Computed values

Bi$_2$Sn$_3$ (P$\bar{3}$m1), lattice fixed to that of Pb$_3$Bi$_2$ | DFT (PBE) | average nearest-neighbour interatomic distance 3.278 Å | mean radius of the first coordination shell around the tin site 3.338 Å
HfSeTe (P-6m2), -1% biaxial strain in the (0001) plane | r2SCAN+rVV10 (remark: doubtful) | DOS within ~0.2 eV of E$_F$ 0.250 states/eV per atom
ordered WSe$_{0.5}$Te$_{1.5}$, two-dimensional structure, biaxial in-plane strain ε = +1.5% | DFT (PBEsol) | average nearest-neighbour interatomic distance 2.687 Å | geometric thickness (center to center of the outermost atoms) 4.128 Å | minimum distance from Te to its nearest neighbors 2.694 Å | longest center-to-vertex distance in the Te coordination polyhedron 2.799 Å
ordered ZrS$_{1.25}$Se$_{0.75}$, two-dimensional structure | DFT (LDA) | VBM depth below vacuum 6.1 eV